We ran G0W0@ωB97X-D3(BJ)//ωB97X-D3(BJ) on gaseous AlH(SH) (name: hydrido(sulfanyl)aluminium) (remark: not checked against measurements) and found that its binding energy of occupied level 7 counted down from the HOMO, degenerate levels counted once is 14.6 eV, its binding energy of occupied level 8 counted down from the HOMO, degenerate levels counted once is 14.9 eV and its binding energy of occupied level 9 counted down from the HOMO, degenerate levels counted once is 22.3 eV. We ran G0W0@ωB97X-D3(BJ)//ωB97X-D3(BJ) on gaseous RuO2Br2 (name: dibromodioxoruthenium) (remark: not checked against measurements) and found that its binding energy of occupied level 7 counted down from the HOMO, degenerate levels counted once is 13.0 eV, its binding energy of occupied level 8 counted down from the HOMO, degenerate levels counted once is 14.7 eV, its binding energy of occupied level 9 counted down from the HOMO, degenerate levels counted once is 14.8 eV, its binding energy of occupied level 10 counted down from the HOMO, degenerate levels counted once is 16.2 eV, its binding energy of occupied level 11 counted down from the HOMO, degenerate levels counted once is 16.5 eV and its binding energy of occupied level 12 counted down from the HOMO, degenerate levels counted once is 16.9 eV. When gaseous LaI2 (name: lanthanum diiodide) is calculated with G0W0@ωB97X-D3(BJ)//ωB97X-D3(BJ) (remark: not checked against measurements), the binding energy of occupied level 7 counted down from the HOMO, degenerate levels counted once is 26.2 eV and the binding energy of occupied level 8 counted down from the HOMO, degenerate levels counted once is 26.5 eV. We ran G0W0@ωB97X-D3(BJ)//ωB97X-D3(BJ) on gaseous TaMeCl4 (name: tetrachloro(methyl)tantalum) (remark: not checked against measurements) and found that its binding energy of occupied level 7 counted down from the HOMO, degenerate levels counted once is 13.7 eV, its binding energy of occupied level 8 counted down from the HOMO, degenerate levels counted once is 13.8 eV, its binding energy of occupied level 9 counted down from the HOMO, degenerate levels counted once is 14.2 eV, its binding energy of occupied level 10 counted down from the HOMO, degenerate levels counted once is 14.7 eV, its binding energy of occupied level 11 counted down from the HOMO, degenerate levels counted once is 14.9 eV and its binding energy of occupied level 12 counted down from the HOMO, degenerate levels counted once is 15.2 eV. When gaseous SiF2(NH2) (name: amidodifluorosilicon) is calculated with G0W0@ωB97X-D3(BJ)//ωB97X-D3(BJ) (remark: not checked against measurements), the binding energy of occupied level 7 counted down from the HOMO, degenerate levels counted once is 16.4 eV, the binding energy of occupied level 8 counted down from the HOMO, degenerate levels counted once is 16.7 eV, the binding energy of occupied level 9 counted down from the HOMO, degenerate levels counted once is 17.1 eV, the binding energy of occupied level 10 counted down from the HOMO, degenerate levels counted once is 17.2 eV, the binding energy of occupied level 11 counted down from the HOMO, degenerate levels counted once is 18.1 eV and the binding energy of occupied level 12 counted down from the HOMO, degenerate levels counted once is 19.5 eV. When gaseous In(allyl)2 (name: bis(allyl)indium) is calculated with G0W0@ωB97X-D3(BJ)//ωB97X-D3(BJ) (remark: not checked against measurements), the binding energy of occupied level 7 counted down from the HOMO, degenerate levels counted once is 11.1 eV, the binding energy of occupied level 8 counted down from the HOMO, degenerate levels counted once is 12.4 eV, the binding energy of occupied level 9 counted down from the HOMO, degenerate levels counted once is 13.0 eV, the binding energy of occupied level 10 counted down from the HOMO, degenerate levels counted once is 13.1 eV, the binding energy of occupied level 11 counted down from the HOMO, degenerate levels counted once is 13.3 eV and the binding energy of occupied level 12 counted down from the HOMO, degenerate levels counted once is 14.5 eV. We ran G0W0@ωB97X-D3(BJ)//ωB97X-D3(BJ) on gaseous SiHEt2 (name: diethylhydridosilicon) (remark: not checked against measurements) and found that its binding energy of occupied level 7 counted down from the HOMO, degenerate levels counted once is 14.2 eV, its binding energy of occupied level 8 counted down from the HOMO, degenerate levels counted once is 14.6 eV, its binding energy of occupied level 9 counted down from the HOMO, degenerate levels counted once is 15.3 eV, its binding energy of occupied level 10 counted down from the HOMO, degenerate levels counted once is 15.7 eV, its binding energy of occupied level 11 counted down from the HOMO, degenerate levels counted once is 16.1 eV and its binding energy of occupied level 12 counted down from the HOMO, degenerate levels counted once is 16.5 eV. We ran G0W0@ωB97X-D3(BJ)//ωB97X-D3(BJ) on gaseous YCl3(NHMe2) (name: trichloro(dimethylamine)yttrium) (remark: not checked against measurements) and found that its binding energy of occupied level 7 counted down from the HOMO, degenerate levels counted once is 15.5 eV, its binding energy of occupied level 8 counted down from the HOMO, degenerate levels counted once is 16.8 eV, its binding energy of occupied level 9 counted down from the HOMO, degenerate levels counted once is 17.3 eV, its binding energy of occupied level 10 counted down from the HOMO, degenerate levels counted once is 18.5 eV, its binding energy of occupied level 11 counted down from the HOMO, degenerate levels counted once is 22.6 eV and its binding energy of occupied level 12 counted down from the HOMO, degenerate levels counted once is 23.5 eV. When gaseous ZrCpH2 (name: (cyclopentadienyl)dihydridozirconium) is calculated with G0W0@ωB97X-D3(BJ)//ωB97X-D3(BJ) (remark: not checked against measurements), the binding energy of occupied level 7 counted down from the HOMO, degenerate levels counted once is 13.7 eV, the binding energy of occupied level 8 counted down from the HOMO, degenerate levels counted once is 14.2 eV, the binding energy of occupied level 9 counted down from the HOMO, degenerate levels counted once is 18.0 eV, the binding energy of occupied level 10 counted down from the HOMO, degenerate levels counted once is 18.4 eV, the binding energy of occupied level 11 counted down from the HOMO, degenerate levels counted once is 23.0 eV and the binding energy of occupied level 12 counted down from the HOMO, degenerate levels counted once is 27.3 eV. When gaseous CBr (name: bromomethylidyne radical) is calculated with G0W0@ωB97X-D3(BJ)//ωB97X-D3(BJ) (remark: not checked against measurements), the binding energy of occupied level 7 counted down from the HOMO, degenerate levels counted once is 18.4 eV, the binding energy of occupied level 8 counted down from the HOMO, degenerate levels counted once is 19.4 eV and the binding energy of occupied level 9 counted down from the HOMO, degenerate levels counted once is 26.6 eV. When gaseous TaEt (name: ethyltantalum) is calculated with G0W0@ωB97X-D3(BJ)//ωB97X-D3(BJ) (remark: not checked against measurements), the binding energy of occupied level 7 counted down from the HOMO, degenerate levels counted once is 14.6 eV, the binding energy of occupied level 8 counted down from the HOMO, degenerate levels counted once is 15.3 eV, the binding energy of occupied level 9 counted down from the HOMO, degenerate levels counted once is 20.0 eV and the binding energy of occupied level 10 counted down from the HOMO, degenerate levels counted once is 23.9 eV. When gaseous Si(NMe2)2(OEt) (name: bis(dimethylamido)(ethoxo)silicon) is calculated with G0W0@ωB97X-D3(BJ)//ωB97X-D3(BJ) (remark: not checked against measurements), the binding energy of occupied level 7 counted down from the HOMO, degenerate levels counted once is 13.1 eV, the binding energy of occupied level 8 counted down from the HOMO, degenerate levels counted once is 13.3 eV, the binding energy of occupied level 9 counted down from the HOMO, degenerate levels counted once is 13.8 eV, the binding energy of occupied level 10 counted down from the HOMO, degenerate levels counted once is 13.8 eV, the binding energy of occupied level 11 counted down from the HOMO, degenerate levels counted once is 14.4 eV and the binding energy of occupied level 12 counted down from the HOMO, degenerate levels counted once is 15.0 eV. We ran G0W0@ωB97X-D3(BJ)//ωB97X-D3(BJ) on gaseous ReO3Me (name: methyltrioxorhenium) (remark: not checked against measurements) and found that its binding energy of occupied level 7 counted down from the HOMO, degenerate levels counted once is 16.0 eV, its binding energy of occupied level 8 counted down from the HOMO, degenerate levels counted once is 23.6 eV, its binding energy of occupied level 9 counted down from the HOMO, degenerate levels counted once is 29.2 eV and its binding energy of occupied level 10 counted down from the HOMO, degenerate levels counted once is 29.9 eV. We ran G0W0@ωB97X-D3(BJ)//ωB97X-D3(BJ) on gaseous RhF2 (name: rhodium difluoride) (remark: not checked against measurements) and found that its binding energy of occupied level 7 counted down from the HOMO, degenerate levels counted once is 14.8 eV, its binding energy of occupied level 8 counted down from the HOMO, degenerate levels counted once is 15.0 eV, its binding energy of occupied level 9 counted down from the HOMO, degenerate levels counted once is 16.4 eV, its binding energy of occupied level 10 counted down from the HOMO, degenerate levels counted once is 17.6 eV, its binding energy of occupied level 11 counted down from the HOMO, degenerate levels counted once is 35.3 eV and its binding energy of occupied level 12 counted down from the HOMO, degenerate levels counted once is 36.1 eV. We ran G0W0@ωB97X-D3(BJ)//ωB97X-D3(BJ) on gaseous GaMe2(NMe3) (name: dimethyl(trimethylamine)gallium) (remark: not checked against measurements) and found that its binding energy of occupied level 7 counted down from the HOMO, degenerate levels counted once is 13.2 eV, its binding energy of occupied level 8 counted down from the HOMO, degenerate levels counted once is 13.7 eV, its binding energy of occupied level 9 counted down from the HOMO, degenerate levels counted once is 14.0 eV, its binding energy of occupied level 10 counted down from the HOMO, degenerate levels counted once is 14.9 eV, its binding energy of occupied level 11 counted down from the HOMO, degenerate levels counted once is 16.7 eV and its binding energy of occupied level 12 counted down from the HOMO, degenerate levels counted once is 17.2 eV. We ran G0W0@ωB97X-D3(BJ)//ωB97X-D3(BJ) on gaseous AlMe(OtBu) (name: (tert-butoxo)(methyl)aluminium) (remark: not checked against measurements) and found that its binding energy of occupied level 7 counted down from the HOMO, degenerate levels counted once is 13.2 eV, its binding energy of occupied level 8 counted down from the HOMO, degenerate levels counted once is 13.5 eV, its binding energy of occupied level 9 counted down from the HOMO, degenerate levels counted once is 13.9 eV, its binding energy of occupied level 10 counted down from the HOMO, degenerate levels counted once is 14.1 eV, its binding energy of occupied level 11 counted down from the HOMO, degenerate levels counted once is 15.4 eV and its binding energy of occupied level 12 counted down from the HOMO, degenerate levels counted once is 16.1 eV. When gaseous Ir(EtCp)2 (name: bis(ethylcyclopentadienyl)iridium) is calculated with G0W0@ωB97X-D3(BJ)//ωB97X-D3(BJ) (remark: not checked against measurements), the binding energy of occupied level 7 counted down from the HOMO, degenerate levels counted once is 8.1 eV, the binding energy of occupied level 8 counted down from the HOMO, degenerate levels counted once is 8.2 eV, the binding energy of occupied level 9 counted down from the HOMO, degenerate levels counted once is 8.4 eV, the binding energy of occupied level 10 counted down from the HOMO, degenerate levels counted once is 9.6 eV, the binding energy of occupied level 11 counted down from the HOMO, degenerate levels counted once is 10.2 eV and the binding energy of occupied level 12 counted down from the HOMO, degenerate levels counted once is 10.4 eV. We ran G0W0@ωB97X-D3(BJ)//ωB97X-D3(BJ) on gaseous CdBr (name: cadmium monobromide) (remark: not checked against measurements) and found that its binding energy of occupied level 7 counted down from the HOMO, degenerate levels counted once is 23.0 eV. We ran G0W0@ωB97X-D3(BJ)//ωB97X-D3(BJ) on gaseous Mo(C4H6)(CO)4 (name: (butadiene)tetracarbonylmolybdenum) (remark: not checked against measurements) and found that its binding energy of occupied level 7 counted down from the HOMO, degenerate levels counted once is 13.6 eV, its binding energy of occupied level 8 counted down from the HOMO, degenerate levels counted once is 14.2 eV, its binding energy of occupied level 9 counted down from the HOMO, degenerate levels counted once is 14.3 eV, its binding energy of occupied level 10 counted down from the HOMO, degenerate levels counted once is 14.7 eV, its binding energy of occupied level 11 counted down from the HOMO, degenerate levels counted once is 15.2 eV and its binding energy of occupied level 12 counted down from the HOMO, degenerate levels counted once is 15.3 eV. We ran G0W0@ωB97X-D3(BJ)//ωB97X-D3(BJ) on gaseous CClBr2 (name: dibromochloromethyl radical) (remark: not checked against measurements) and found that its binding energy of occupied level 7 counted down from the HOMO, degenerate levels counted once is 12.3 eV, its binding energy of occupied level 8 counted down from the HOMO, degenerate levels counted once is 13.8 eV, its binding energy of occupied level 9 counted down from the HOMO, degenerate levels counted once is 14.8 eV, its binding energy of occupied level 10 counted down from the HOMO, degenerate levels counted once is 15.5 eV, its binding energy of occupied level 11 counted down from the HOMO, degenerate levels counted once is 15.8 eV and its binding energy of occupied level 12 counted down from the HOMO, degenerate levels counted once is 19.2 eV. When gaseous SiF3(acac) (name: (acetylacetonato)trifluorosilane) is calculated with G0W0@ωB97X-D3(BJ)//ωB97X-D3(BJ), the binding energy of occupied level 7 counted down from the HOMO, degenerate levels counted once is 14.5 eV, the binding energy of occupied level 8 counted down from the HOMO, degenerate levels counted once is 14.7 eV, the binding energy of occupied level 9 counted down from the HOMO, degenerate levels counted once is 15.0 eV, the binding energy of occupied level 10 counted down from the HOMO, degenerate levels counted once is 15.5 eV, the binding energy of occupied level 11 counted down from the HOMO, degenerate levels counted once is 15.5 eV and the binding energy of occupied level 12 counted down from the HOMO, degenerate levels counted once is 15.5 eV. When gaseous Ir(CO)3 (name: tricarbonyliridium) is calculated with G0W0@ωB97X-D3(BJ)//ωB97X-D3(BJ) (remark: not checked against measurements), the binding energy of occupied level 7 counted down from the HOMO, degenerate levels counted once is 15.0 eV, the binding energy of occupied level 8 counted down from the HOMO, degenerate levels counted once is 16.1 eV, the binding energy of occupied level 9 counted down from the HOMO, degenerate levels counted once is 16.4 eV, the binding energy of occupied level 10 counted down from the HOMO, degenerate levels counted once is 16.7 eV, the binding energy of occupied level 11 counted down from the HOMO, degenerate levels counted once is 17.4 eV and the binding energy of occupied level 12 counted down from the HOMO, degenerate levels counted once is 19.3 eV. When gaseous RuOBr3 (name: tribromooxoruthenium) is calculated with G0W0@ωB97X-D3(BJ)//ωB97X-D3(BJ) (remark: not checked against measurements), the binding energy of occupied level 7 counted down from the HOMO, degenerate levels counted once is 11.9 eV, the binding energy of occupied level 8 counted down from the HOMO, degenerate levels counted once is 12.4 eV, the binding energy of occupied level 9 counted down from the HOMO, degenerate levels counted once is 12.9 eV, the binding energy of occupied level 10 counted down from the HOMO, degenerate levels counted once is 13.3 eV, the binding energy of occupied level 11 counted down from the HOMO, degenerate levels counted once is 13.4 eV and the binding energy of occupied level 12 counted down from the HOMO, degenerate levels counted once is 13.8 eV. When gaseous Zr(MeCp)2Me (name: methylbis(methylcyclopentadienyl)zirconium) is calculated with G0W0@ωB97X-D3(BJ)//ωB97X-D3(BJ) (remark: not checked against measurements), the binding energy of occupied level 7 counted down from the HOMO, degenerate levels counted once is 12.7 eV, the binding energy of occupied level 8 counted down from the HOMO, degenerate levels counted once is 13.2 eV, the binding energy of occupied level 9 counted down from the HOMO, degenerate levels counted once is 13.3 eV, the binding energy of occupied level 10 counted down from the HOMO, degenerate levels counted once is 13.6 eV, the binding energy of occupied level 11 counted down from the HOMO, degenerate levels counted once is 14.5 eV and the binding energy of occupied level 12 counted down from the HOMO, degenerate levels counted once is 14.5 eV. When gaseous ZrF4(py) (name: tetrafluoro(pyridine)zirconium) is calculated with G0W0@ωB97X-D3(BJ)//ωB97X-D3(BJ) (remark: not checked against measurements), the binding energy of occupied level 7 counted down from the HOMO, degenerate levels counted once is 14.2 eV, the binding energy of occupied level 8 counted down from the HOMO, degenerate levels counted once is 14.7 eV, the binding energy of occupied level 9 counted down from the HOMO, degenerate levels counted once is 15.1 eV, the binding energy of occupied level 10 counted down from the HOMO, degenerate levels counted once is 15.1 eV, the binding energy of occupied level 11 counted down from the HOMO, degenerate levels counted once is 15.4 eV and the binding energy of occupied level 12 counted down from the HOMO, degenerate levels counted once is 15.7 eV. We ran G0W0@ωB97X-D3(BJ)//ωB97X-D3(BJ) on gaseous VCl3(NEt2) (name: trichloro(diethylamido)vanadium) (remark: not checked against measurements) and found that its binding energy of occupied level 7 counted down from the HOMO, degenerate levels counted once is 12.0 eV, its binding energy of occupied level 8 counted down from the HOMO, degenerate levels counted once is 12.3 eV, its binding energy of occupied level 9 counted down from the HOMO, degenerate levels counted once is 12.4 eV, its binding energy of occupied level 10 counted down from the HOMO, degenerate levels counted once is 12.5 eV, its binding energy of occupied level 11 counted down from the HOMO, degenerate levels counted once is 12.7 eV and its binding energy of occupied level 12 counted down from the HOMO, degenerate levels counted once is 12.9 eV. We ran G0W0@ωB97X-D3(BJ)//ωB97X-D3(BJ) on gaseous Sc(NH2)(OiPr)2 (name: amidodiisopropoxoscandium) (remark: not checked against measurements) and found that its binding energy of occupied level 7 counted down from the HOMO, degenerate levels counted once is 13.8 eV, its binding energy of occupied level 8 counted down from the HOMO, degenerate levels counted once is 14.6 eV, its binding energy of occupied level 9 counted down from the HOMO, degenerate levels counted once is 15.2 eV, its binding energy of occupied level 10 counted down from the HOMO, degenerate levels counted once is 15.3 eV, its binding energy of occupied level 11 counted down from the HOMO, degenerate levels counted once is 16.0 eV and its binding energy of occupied level 12 counted down from the HOMO, degenerate levels counted once is 19.0 eV. We ran G0W0@ωB97X-D3(BJ)//ωB97X-D3(BJ) on gaseous Lu(OH)3 (name: trihydroxolutetium) (remark: not checked against measurements) and found that its binding energy of occupied level 7 counted down from the HOMO, degenerate levels counted once is 15.7 eV, its binding energy of occupied level 8 counted down from the HOMO, degenerate levels counted once is 16.6 eV, its binding energy of occupied level 9 counted down from the HOMO, degenerate levels counted once is 28.9 eV, its binding energy of occupied level 10 counted down from the HOMO, degenerate levels counted once is 29.4 eV and its binding energy of occupied level 11 counted down from the HOMO, degenerate levels counted once is 35.9 eV. When gaseous Ni(acac) (name: (acetylacetonato)nickel) is calculated with G0W0@ωB97X-D3(BJ)//ωB97X-D3(BJ) (remark: not checked against measurements), the binding energy of occupied level 7 counted down from the HOMO, degenerate levels counted once is 8.4 eV, the binding energy of occupied level 8 counted down from the HOMO, degenerate levels counted once is 8.6 eV, the binding energy of occupied level 9 counted down from the HOMO, degenerate levels counted once is 8.9 eV, the binding energy of occupied level 10 counted down from the HOMO, degenerate levels counted once is 9.0 eV, the binding energy of occupied level 11 counted down from the HOMO, degenerate levels counted once is 10.2 eV and the binding energy of occupied level 12 counted down from the HOMO, degenerate levels counted once is 11.1 eV. We ran G0W0@ωB97X-D3(BJ)//ωB97X-D3(BJ) on gaseous C5Me5 (name: pentamethylcyclopentadienyl radical) (remark: not checked against measurements) and found that its binding energy of occupied level 7 counted down from the HOMO, degenerate levels counted once is 13.3 eV, its binding energy of occupied level 8 counted down from the HOMO, degenerate levels counted once is 13.8 eV, its binding energy of occupied level 9 counted down from the HOMO, degenerate levels counted once is 14.1 eV, its binding energy of occupied level 10 counted down from the HOMO, degenerate levels counted once is 14.5 eV, its binding energy of occupied level 11 counted down from the HOMO, degenerate levels counted once is 14.6 eV and its binding energy of occupied level 12 counted down from the HOMO, degenerate levels counted once is 14.9 eV. We ran G0W0@ωB97X-D3(BJ)//ωB97X-D3(BJ) on gaseous Ru(CO)4(CNMe) (name: tetracarbonyl(methyl isocyanide)ruthenium) (remark: not checked against measurements) and found that its binding energy of occupied level 7 counted down from the HOMO, degenerate levels counted once is 15.4 eV, its binding energy of occupied level 8 counted down from the HOMO, degenerate levels counted once is 15.9 eV, its binding energy of occupied level 9 counted down from the HOMO, degenerate levels counted once is 16.2 eV, its binding energy of occupied level 10 counted down from the HOMO, degenerate levels counted once is 17.0 eV, its binding energy of occupied level 11 counted down from the HOMO, degenerate levels counted once is 18.3 eV and its binding energy of occupied level 12 counted down from the HOMO, degenerate levels counted once is 19.0 eV. When gaseous Mn(SiH3)(CO)4 (name: tetracarbonyl(silyl)manganese) is calculated with G0W0@ωB97X-D3(BJ)//ωB97X-D3(BJ) (remark: not checked against measurements), the binding energy of occupied level 7 counted down from the HOMO, degenerate levels counted once is 15.9 eV, the binding energy of occupied level 8 counted down from the HOMO, degenerate levels counted once is 15.9 eV, the binding energy of occupied level 9 counted down from the HOMO, degenerate levels counted once is 16.3 eV, the binding energy of occupied level 10 counted down from the HOMO, degenerate levels counted once is 16.8 eV, the binding energy of occupied level 11 counted down from the HOMO, degenerate levels counted once is 17.7 eV and the binding energy of occupied level 12 counted down from the HOMO, degenerate levels counted once is 19.1 eV.